formula	symmetry	case	theory	remark	conduction-band effective mass [mₑ]
MgLi₂SiS₄	I4̄2m, No. 121	-	SCAN	-	0.54
gallium niobate	C2/m, No. 12	+1.5% uniaxial strain along [100]	PBEsol	-	1.82
SrAl₂ZrO₆	R32, No. 155	-	LDA	-	1.41
Cs₂PdTe₂	Immm, No. 71	-	vdW-DF	-	0.65
BeHgZn₂Se₄	R3m, No. 160	+1% uniaxial strain along [0001]	r²SCAN	-	0.11
GeH3BCl5PSi	P21/m	at 1 GPa	r²SCAN+rVV10	-	1.78
C₁₀H₁₀Br₂CdN₆O₂	P1̄, No. 2	on the lattice of C10H10Cl2CdN6O2	rVV10	doubtful	3.49
C₅H₁₀N₁₀O₂	P1̄, No. 2	at 2 GPa	LDA	-	4.82
MgZn₄STe₄	I4̄m2, No. 119	+4.5% uniaxial strain along [110], other dimensions held	LDA	-	0.09
Mg2PN3	Cmc21	+2.4% biaxial strain in the (100) plane	r²SCAN	-	0.38
PbZn₂O₃	Immm, No. 71	-	r²SCAN	-	0.86
CsK₂Ag₃C₆	C2/m, No. 12	on the lattice of RbK2Ag3C6	EV93	doubtful	0.56